DFT results

Calculations on a defect pair of C on a lattice site and the vacancy in diamond cubic elemental silicon (in the q = -2 charge state) with r²SCAN (remark: such values missed their lab check; the ground state's spin is unsure; one k-point can split like atoms by about 0.3 eV; the frozen core may make Si's shifts 10 to 20% too large) yield a Si 2p core-electron binding energy shift ΔCEBE referenced to defect-free bulk (initial-state model, mean of 3 atoms at a distance of 2.5 Å from the defect centre) of -0.34 eV, a Si 2p binding energy shift relative to defect-free bulk in the initial-state approximation (single atom 2.7 Å from the defect centre) of 0.26 eV, a Si 2p binding energy shift from the defect-free crystal in the initial-state approximation, for one atom 3.0 Å from the defect centre (lower value of 2 site types at this distance) of -0.78 eV, an initial-state Si 2p core-level binding energy shift relative to the pristine crystal for an atom 3.0 Å from the defect center (higher value of 2 inequivalent site types at that distance) of -0.44 eV, an initial-state Si 2p core-level binding energy shift relative to the pristine crystal, averaged over 2 atoms at 3.8 Å from the defect center (lower value of 2 inequivalent site types at that distance) of -0.51 eV and an initial-state Si 2p core-level binding energy shift relative to the pristine crystal for an atom 3.8 Å from the defect center (higher value of 2 inequivalent site types at that distance) of -0.39 eV.

With r²SCAN, we obtain for Ge on Si's site in α-quartz SiO2 (P3221) (charge 0) (remark: such values missed their lab check; the frozen core may make Si's shifts 10 to 20% too large) a Si 2p core-electron binding energy shift ΔCEBE referenced to defect-free bulk (initial-state model, mean of 4 atoms at a distance of 3.1 Å from the defect centre) of -0.01 eV and a Si 2p binding energy shift relative to defect-free bulk in the initial-state approximation (single atom 4.9 Å from the defect centre) of 0.04 eV.